Computed values

formula; space group; case; theory; remark; result
reaction Ru(C6H6)(chd)* → Ru(cyclo[CCHCHCHCHCH])(chd)* + H* on Ru(0001) precovered with 7.5 H per nm²; -; 1.59 nm² cell, chd: 1,3-cyclohexadiene; harmonic transition-state theory on rev-vdW-DF2; "this method missed its lab check on clean surfaces' barriers; may be too fast, as any rise to the separated fragments isn't counted"; "log10 of the forward rate constant in s⁻¹ (200 °C) 5.6; log10 of the forward rate constant in s⁻¹ (300 °C) 7.0; log10 of the forward rate constant in s⁻¹ (400 °C) 7.9"
non-crystalline InGaZnO₄ with 6.9 surface OH groups per square nanometer; -; "reaction O-[C3H9Si]* + Ru(EtCp)2 → O-Ru(EtCp)* + [C3H9Si]EtCp (Ru(EtCp)2 = bis(ethylcyclopentadienyl)ruthenium) at a full inhibitor layer of (dimethylamino)trimethylsilane (bound by SiMe3(NMe2) + H* → SiC3H9* + C2H7N; 3.4 per nm²), in-plane cell area 1.16 nm², pressure of the gas 10 Pa"; transition-state theory on r2SCAN+rVV10; "not checked against measurements; crowded by its periodic images; from a constrained structure, not a true saddle; one patch of a glass that a learned potential made; the slab has a lower form; with estimated vibrations"; "log10 of the prefactor of the reaction from the adsorbed state in s⁻¹ (250 °C) 12.7; log10 of the rate constant of the reaction from the adsorbed state in s⁻¹ (250 °C) -46.9"
acidic hydrolysis of the SiC or SiCO cluster model Si(CH₂SiH₃)₂(OH)-CH₂SiH₃ at its Si–C bond by H₃O⁺ in the aqueous phase; -; reactants plus 3 explicit H2O, etchant conc. 1 M, dissociative mechanism; PBE0-D3(BJ)/SMD//B3LYP-D4; "this method missed its lab check; the change with temperature is unreliable; probably too high, as the hydronium must stay beside the bond"; "log10 of the Eyring rate per bond in s⁻¹ (80 °C, 1 mol/L of etchant) -10.8; log10 of the Eyring rate per bond in s⁻¹ (160 °C, 1 mol/L of etchant) -8.2"
Si; Fd-3m; ordered Zn-for-Si substitution (1 per 16 Si sites), cell formula Si₁₅Zn, SG F-43m, charge 0, shear plane (111), shear direction [11-2], other σij = 0; r2SCAN meta-GGA; -; "distance between the Si-Zn neighbours that the load stretches most (at 17.5% shear strain) 2.387 Å; distance between the Si-Zn neighbours that the load stretches most (at 21% shear strain) 2.401 Å; distance between the Si-Zn neighbours that the load stretches most (at 24.5% shear strain) 2.419 Å; distance between the Si-Zn neighbours that the load stretches most (at 28% shear strain) 2.440 Å; distance between the Si-Zn neighbours that the load stretches most (at 31.5% shear strain) 2.462 Å; distance between the Si-Zn neighbours that the load stretches most (at 35% shear strain) 2.483 Å"
reaction [RhCl(CO)2]2(g) + SiHCl3(g) + 2 H2(g) → Rh2Si(s) + 4 CO(g) + 5 HCl(g); -; -; rev-vdW-DF2; this method missed its lab check, putting depositions too far uphill; "electronic reaction energy 3.30 eV; reaction free energy with each gas at 1 bar (200 °C) -0.31 eV; reaction free energy with each gas at 1 bar (300 °C) -1.01 eV; reaction free energy with each gas at 1 bar (400 °C) -1.70 eV"
BO* → B* + O* on Al/Ir-terminated IrAl(110); -; -; harmonic transition-state theory on r2SCAN+rVV10//rev-vdW-DF2; the same calculation in rev-vdW-DF2 missed its lab check on barriers; "log10 of the forward rate constant in s⁻¹ (200 °C) -6.5; log10 of the forward rate constant in s⁻¹ (300 °C) -3.1; log10 of the forward rate constant in s⁻¹ (400 °C) -0.8; log10 of the backward rate constant in s⁻¹ (300 °C, per site at unit coverages) 4.7"
a-Si₃N₄ with an areal density of 4.3 per nm² for NH₂ and 4.3 per nm² for NH; -; "reaction N-H* + MoO2Cl2 → N-MoO2Cl* + HCl at a full inhibitor layer of CF3C2H4SH (bound by CF3C2H4SH + NH2* → C3H4SF3* + NH3; 3.4 per nm²), lateral cell area: 1.16 nm²"; rev-vdW-DF2//r2SCAN+rVV10; "not checked against measurements; its edge-sharing tetrahedra may be unusually reactive; one patch of a glass that a learned potential made; the separated products may be too high; the slab has a lower form"; reaction energy (from the separated reactants to the separated products) 1.03 eV
initially bare wurtzite ZnO(10-10) after substituting 2 F for each of 3.0 O per nm²; -; reaction O(surface) + F2(g) → 2 F(surface) + 1/2 O2(g), lateral cell area of 1.34 nm²; r2SCAN+rVV10; not checked against measurements; mean reaction energy (from zero up to this coverage) -4.85 eV